First-principles data

LDA predicts that L11 PtCu in R$\bar{3}$m, #166 (+1% biaxial strain in the (0001) plane) (remark: doubtful) has an energy relative to the unstrained cell of 4.198 meV/atom.
RPBE gives B1 InN (+2.4% biaxial strain in the (001) plane, other dimensions held) an energy relative to the unstrained cell of 14.37 meV/atom and a mean in-plane stress, positive in tension of 6.438 GPa.
PET-OMAD-S (machine-learned potential) predicts that Mo6 Ta1 W1 in Pm, #6 (+1% biaxial strain in the (001) plane, other dimensions held) has an energy relative to the unstrained cell of 5.356 meV/atom and a mean in-plane stress, positive in tension of 5.386 GPa.
MACE-MPA-0 (machine-learned potential) gives Ga1 In1 O3 in R3c, #161 (+4.5% uniaxial strain along [0001]) an energy relative to the unstrained cell of 13.23 meV/atom and a uniaxial stress, positive in tension of 8.208 GPa.